DFT results

1. bare (0001)-oriented cobalt surface, surface Co atom (bonded to 9 Co, and to N of the adsorbate; 0.2 Å above the adsorbate-free surface's top heavy atom) beside intact adsorbed 1,2,4-triazole, adsorbed at a surface density of 1.19 × 10¹⁴ per cm²: PBEsol ΔSCF on r2SCAN+rVV10 geometries (remark: its lab check passed, but had no case like this; about the mean of a spin-split line) E<sub>B</sub>(Co 2p3/2) − E<sub>B</sub>(substrate Co 2p3/2) -0.08 eV